{"compound": "gas-phase reaction NbOI3 → NbOI2 + I", "method": "ωB97M(2)//PBE0-D3(BJ)", "remark": "not checked against measurements", "DH_298 (bond dissociation enthalpy) [kJ/mol]": 298.1}
{"compound": "the gas-phase reaction Ir(Me-amd)(chd) → Ir(Me-amd) + chd", "system": "Me-amd: N,N'-dimethylacetamidinato, chd: 1,3-cyclohexadiene", "method": "ωB97M-V//PBE0-D3(BJ)", "remark": "not checked against measurements", "DH_298 (bond dissociation enthalpy) [kJ/mol]": 399.3, "ΔGr at 298 K and 1 bar [kJ/mol]": 339, "ΔGr at 500 K and 1 bar [kJ/mol]": 296, "ΔGr at 700 K and 1 bar [kJ/mol]": 252}
{"compound": "gas-phase reaction HfCp2(NEtMe)2 → HfCp2(NEtMe) + NEtMe", "method": "ωB97M(2)//PBE0-D3(BJ)", "remark": "not checked against measurements", "DH_298 (bond dissociation enthalpy) [kJ/mol]": 323.9}
{"compound": "gas-phase reaction AsMe2(NiPr2) → AsMe2 + NiPr2", "method": "PBE0-D3(BJ)", "remark": "not checked against measurements", "DH_298 (bond dissociation enthalpy) [kJ/mol]": 219.7, "reaction entropy change at 298 K, 1 bar [J/(mol K)]": 199}
{"compound": "the gas-phase reaction SiH2(OMe2) → SiH2 + Me2O", "method": "CCSD(T)//PBE0-D3(BJ)", "remark": "not checked against measurements", "DH_298 (bond dissociation enthalpy) [kJ/mol]": 82.0}
{"compound": "gas-phase reaction Sn(MeCp)2 → Sn(MeCp) + MeCp", "method": "r²SCAN-D4//PBE0-D3(BJ)", "remark": "not checked against measurements", "DH_298 (bond dissociation enthalpy) [kJ/mol]": 243.0}
{"compound": "gas-phase reaction AlMe2(OH) → AlMe2 + OH", "method": "PBE0-D3(BJ)", "remark": "not checked against measurements", "DH_298 (bond dissociation enthalpy) [kJ/mol]": 522.7, "reaction entropy change at 298 K, 1 bar [J/(mol K)]": 144}
{"compound": "the gas-phase reaction MoBr4 → MoBr3 + Br", "method": "CCSD(T)//PBE0-D3(BJ)", "DH_298 (bond dissociation enthalpy) [kJ/mol]": 270.9}
{"compound": "gas-phase reaction Ta(CF3)Cl4 → Ta(CF3)Cl3 + Cl", "method": "ωB97M-V//PBE0-D3(BJ)", "DH_298 (bond dissociation enthalpy) [kJ/mol]": 353.5, "ΔGr at 298 K and 1 bar [kJ/mol]": 309, "ΔGr at 500 K and 1 bar [kJ/mol]": 280, "ΔGr at 700 K and 1 bar [kJ/mol]": 251}
{"compound": "gas-phase reaction Ca(MeCp)2 → Ca(MeCp) + MeCp", "method": "ωB97M-V//PBE0-D3(BJ)", "remark": "not checked against measurements", "DH_298 (bond dissociation enthalpy) [kJ/mol]": 386.4, "ΔGr at 298 K and 1 bar [kJ/mol]": 330, "ΔGr at 500 K and 1 bar [kJ/mol]": 289, "ΔGr at 700 K and 1 bar [kJ/mol]": 248}
{"compound": "gas-phase reaction NbF5(NH3) → NbF5 + NH3", "method": "CCSD(T)//PBE0-D3(BJ)", "remark": "not checked against measurements", "DH_298 (bond dissociation enthalpy) [kJ/mol]": 120.9}
{"compound": "the gas-phase reaction LaCl2(NiPr2) → LaCl2 + NiPr2", "method": "ωB97M-V//PBE0-D3(BJ)", "remark": "not checked against measurements", "DH_298 (bond dissociation enthalpy) [kJ/mol]": 380.9, "ΔGr at 298 K and 1 bar [kJ/mol]": 326, "ΔGr at 500 K and 1 bar [kJ/mol]": 286, "ΔGr at 700 K and 1 bar [kJ/mol]": 247}
{"compound": "the gas-phase reaction RhCp(CO)(PH3) → RhCp(PH3) + CO", "method": "CCSD(T)//PBE0-D3(BJ)", "remark": "not checked against measurements; a species has a lower, rearranged form", "DH_298 (bond dissociation enthalpy) [kJ/mol]": 243.2}
{"compound": "gas-phase reaction RhCp(CO)(OH2) → RhCp(CO) + H2O", "method": "r²SCAN-D4//PBE0-D3(BJ)", "remark": "not checked against measurements; the program warned about an electronic state; a ground state's spin is unsure", "DH_298 (bond dissociation enthalpy) [kJ/mol]": 77.4}
{"compound": "gas-phase reaction AsBr3 → AsBr2 + Br", "method": "ωB97M-V//PBE0-D3(BJ)", "DH_298 (bond dissociation enthalpy) [kJ/mol]": 233.6, "ΔGr at 298 K and 1 bar [kJ/mol]": 192, "ΔGr at 500 K and 1 bar [kJ/mol]": 164, "ΔGr at 700 K and 1 bar [kJ/mol]": 135}
{"compound": "gas-phase reaction Bi(OH)2 → Bi(OH) + OH", "method": "CCSD(T)//PBE0-D3(BJ)", "remark": "not checked against measurements", "DH_298 (bond dissociation enthalpy) [kJ/mol]": 256.5}